Computed values

With rev-vdW-DF2, we obtain for the band of the O-H stretch of weakly hydrogen-bonded OH bonded to Si (the lower in wavenumber of 2 such; one mode per cell) at the reacting site after the step Hf-O-H* + ZrCl4 → Hf-O-ZrCl3* + HCl (earlier: HfCl4 binds at O-H and loses Cl as HCl, then H2O replaces the grafted group's Cl with OH, releasing HCl (three times)) on α-cristobalite SiO2(101) with a single-silanol density of 4.9 nm⁻² (cell covering 1.6 square nanometres) (remark: such values missed their lab check in r2SCAN+rVV10; the product may have lower forms) a ν̃_harm of 3479 cm⁻¹. Calculations on a gain peak (mostly the rock of CH3 bonded to C; the higher in wavenumber of 2 such) in the infrared difference spectrum (after less before, reacting groups only, field normal to the surface, 20 cm-1 line width) of the step Hf(NEtMe)4 → Hf(NEtMe)3* + NEtMe* on clean p(2×2)-reconstructed Si(100) surface with asymmetric dimers (cell covering 1.2 square nanometres) with r2SCAN+rVV10 (remark: the product may have lower forms) yield a ν̃_harm of 1018 cm⁻¹.